{"formula": "cubic Y₂O₃", "sg": "Ia3̄, #206", "case": "hydrogen at an interstitial site (Hᵢ), spin state with total moment 1 μB for defect charge 0 and 0 μB for defect charge -1, metastable form of the defect at charge 0", "xc": "r²SCAN", "remark": "one charge is never the lowest (negative U); such barriers missed their lab check, and real ones can be far lower", "classical capture barrier from the configuration-coordinate curves (electron capture at charge 0) [eV]": 0.76}
{"formula": "β-Ga₂O₃", "sg": "C2/m, #12", "case": "gallium-site iridium (Ir_Ga), at the Ga site with 6 O neighbors (average distance 2.00 Å), spin moment 1 μB in the +1 charge state and 0 μB in the 0 charge state", "xc": "HSE06", "remark": "such barriers missed their lab check, and real ones can be far lower", "classical capture barrier from the configuration-coordinate curves (electron capture at charge +1) [eV]": 0.39, "Marcus capture barrier (electron capture at charge +1) [eV]": 0.39}
{"formula": "monoclinic HfO₂", "sg": "P2₁/c, #14", "case": "titanium–nitrogen complex (Ti_Hf–Nᵢ), net magnetization 1 μB (q = +2), 0 μB (q = +1)", "xc": "r²SCAN", "remark": "a lower electronic state was found; the host also self-traps holes; from an extrapolated curve; such barriers missed their lab check, and real ones can be far lower", "classical capture barrier from the configuration-coordinate curves (hole capture at charge +1) [eV]": 0.07, "Marcus capture barrier (hole capture at charge +1) [eV]": 0.08}
{"formula": "cubic diamond (C)", "case": "substitutional yttrium atom (Y_C), net magnetization 1 μB (q = +2), 0 μB (q = +1)", "xc": "HSE06", "remark": "may be a broken-symmetry spin state; the spin is unsure; the carrier changes its orbital on the way; from an extrapolated curve; such barriers missed their lab check, and real ones can be far lower", "classical capture barrier from the configuration-coordinate curves (hole capture at charge +1) [eV]": 0.02}